DFT results

Within r2SCAN+rVV10, InGa4P5 (Imm2) (remark: doubtful: it includes the strain energy of another functional's geometry) is found to have a formation energy of -0.47 eV/atom.
Within DFT-PBEsol, NbRh3 (Pm-3m) (biaxially strained by -2% in the (111) plane) (remark: without LO-TO splitting) is found to have a highest zone-center phonon of 257 cm-1.
SrSeF6 (C2/m) was studied in hybrid DFT (HSE06) (remark: doubtful), where its hole mass (harmonic mean over directions) equals 1.307 m_e.
As measured, Ag2ZnSiS4 (monoclinic, Pc) has a density of 4.366 g/cm³ (calculated from X-ray cell). Ag2ZnSiS4 (Pmn21) was studied in DFT (r2SCAN), where its lattice constant a equals 7.322 Å, its lattice constant b equals 7.044 Å, its lattice constant c equals 6.443 Å, its density equals 4.371 g/cm³, its mean distance to the nearest neighbour equals 2.254 Å and its shortest distance from S to its first shell of neighbours equals 2.122 Å.